CmNiSnH2 in P6_3/mmc | the Hubbard-I limit (on PBEsol, with multiplets scaled as the lanthanides' are) | Hubbard-I f-ion valence: 3 | energy to transfer an electron from the valence band to the f shell (Hubbard-I): 3.7 eV